## 12 µm of 2H-GaN, doped to 5e15 cm⁻³
DFT (PBEsol) results
energy above the binaries: 0.0 meV per atom

## 7 µm thick, 1×10¹⁶ cm⁻³ doped wurtzite AlGaN2 drift region
DFT (PBEsol) results
energy above the binaries: 7.9 meV per atom

## 6 µm thick, 1×10¹⁶ cm⁻³ doped wurtzite AlN drift region
DFT (PBEsol) results
energy above the binaries: 0.0 meV per atom